First-principles data

When Cs3GeTe3 in C2/c is calculated with r2SCAN+rVV10, the shear elastic modulus is 8 GPa and the Young's modulus is 21 GPa.

We ran DFT-r2SCAN on orthorhombic Pb<sub>3</sub>UO<sub>6</sub> in Pnma and found that its shear elastic modulus is 29 GPa and its Young's modulus is 75 GPa.

We ran r2SCAN+rVV10 on orthorhombic Cs<sub>2</sub>ZnBr<sub>4</sub> in Pnma and found that its bulk elastic modulus is 15 GPa.

When monoclinic CdP<sub>4</sub> in P2<sub>1</sub>/c is calculated with DFT-HSE06, the HSE06 hole complexity factor is 1.2, the hole mass m<sub>h</sub> along the lowest-mass direction with the HSE06 hybrid functional is 0.15 m0, the HSE06 hole effective mass along the heaviest direction is 0.74 m0, the minimum vertical separation between the two highest valence bands near the VBM (HSE06) is 0.60 eV, the assured hole Fermi surface complexity factor (HSE06) is 1.2 and the assured m*<sub>DOS</sub>,h (HSE06) is 0.30 m0.

We ran r2SCAN+rVV10 on a (0001)-oriented surface of rhombohedral TlDyS<sub>2</sub> in R-3m (remark: 4f levels left out) and found that its E<sub>vac</sub> − E<sub>VBM</sub> is 4.49 eV.

When rhombohedral Tl<sub>3</sub>InO<sub>6</sub> in R-3 is calculated with DFT-HSE06, the calculated smallest valence-to-conduction band separation at the same k-point is 0.82 eV.

When a (015)-oriented surface of orthorhombic ZnGaSnBi<sub>3</sub> in Imm2 is calculated with r2SCAN+rVV10, the surface energy is 0.51 J/m².

We ran DFT-HSE06 on triclinic Sr<sub>24</sub>ZnIr<sub>7</sub>O<sub>48</sub> in P-1 and found that its calculated electronic band gap is 0.30 eV.

When orthorhombic MnPt<sub>6</sub>Zn<sub>5</sub> in Cmmm is calculated with DFT-r2SCAN, the shear elastic modulus is 71 GPa and the Young's modulus is 190 GPa.

When OsAl2 in P6422 (no spin) is calculated with DFT-r2SCAN, the ρ<sub>calc</sub> is 9.76 g/cm³ and the cohesive energy (E<sub>coh</sub>) is 5.71 eV/atom.

We ran a learned potential, in random cells that it relaxed and DFT didn't on Rh5Pt2 in C2/m (pair: Pt Rh) and found that its MLIP ordering energy (MLIP-relaxed cells, no DFT relaxation) is 7 meV/atom.

When monoclinic ordered GeTe<sub>0.5</sub>Se<sub>0.5</sub> in Cm (spin-paired calculation) is calculated with DFT-r2SCAN, the calculated smallest valence-to-conduction band separation at the same k-point is 0.85 eV.